First-principles data

Calculations on Nb$_2$WZr in Fm$\bar{3}$m with DFT-PBEsol yield a B$_0$ of 183 GPa.

With DFT-PBEsol, we obtain for Ag$_2$InSb$_2$Sn in R3m a B$_0$ of 66 GPa.

With PET-OMat-S (machine-learned potential), we obtain for Sc6Ir3RuTl2 in I4mm a B$_0$ of 94 GPa.

Calculations on AgY2AsTe2 in I-4m2 with PET-MAD-S 1.6 (machine-learned potential) yield a B$_0$ of 42 GPa.

With DFT-PBEsol, we obtain for Ta2FeCoPd4 in Cmmm a B$_0$ of 232 GPa.

Calculations on InPt$_7$ in Fm$\bar{3}$m with PET-MAD-S 1.6 (machine-learned potential) yield a B$_0$ of 206 GPa.

Calculations on Zr3Sc2Zn in P4/mmm with DFT-PBEsol yield a B$_0$ of 84 GPa.

Calculations on Ca$_6$GeO$_8$ in Fm$\bar{3}$m with SevenNet-0+D3(BJ) (machine-learned potential) yield a B$_0$ of 106 GPa.

Calculations on AsMg$_2$PSr in P3m1 with PET-OMat-S (machine-learned potential) yield a B$_0$ of 50 GPa.

With DFT-PBEsol, we obtain for Ba4Zn3AgGe4 in I-42m a B$_0$ of 33 GPa.

With PET-OMat-S (machine-learned potential), we obtain for AuSiSr in P$\bar{6}$m2 a B$_0$ of 58 GPa.

With PET-OMAD-S (machine-learned potential), we obtain for In$_2$N$_3$Sc in Imm2 a B$_0$ of 134 GPa.